First-principles data

crystal; system; functional; remark; result
an extra O atom in amorphous W4N; in one cell, at the highest saddle of the easiest endless path, with nearby atoms W 1.93, W 1.95, W 2.16, W 2.19 Å away, without zero-point energy; RPBE on rescaled r²SCAN geometries; "not checked against measurements; for H in metallic glasses such barriers are mostly above the measured ones; a learned potential made the glass"; "permeability activation energy EΦ per atom referenced to ³O2(g) -0.06 eV; diffusion energy barrier 1.82 eV"
excess fluorine atom in a-Ta2N; in one cell, at the highest saddle of the easiest endless path, with nearby atoms Ta 2.08, Ta 2.10, Ta 2.12, N 2.38, Ta 2.54 Å away, without zero-point energy; PBEsol on rescaled r²SCAN geometries; "not checked against measurements; for H in metallic glasses such barriers are mostly above the measured ones; a learned potential made the glass"; overall activation barrier per atom for permeation from F2 in the gas phase -0.68 eV
excess oxygen atom in a-MoN; mean across simulation boxes, uncorrected for zero-point motion; r²SCAN; "not checked against measurements; an unconverged hop may be higher; leaves out a cell with no converged saddle; for H in metallic glasses such barriers are mostly above the measured ones; a learned potential made the glass"; permeability activation energy EΦ per atom referenced to ³O2(g) -0.56 eV
excess fluorine atom in a-WN; in one cell, at the highest saddle of the easiest endless path, with nearby atoms W 1.94, N 2.13, W 2.35 Å away, without zero-point energy; RPBE on rescaled r²SCAN geometries; "not checked against measurements; for H in metallic glasses such barriers are mostly above the measured ones; a learned potential made the glass"; "overall activation barrier per atom for permeation from F2 in the gas phase 0.31 eV; diffusion energy barrier 2.43 eV"